According to PBEsol, BaPd2InAl (space group Cmme) has a density of states within about 0.4 eV of the Fermi level of 0.530 states/eV per atom.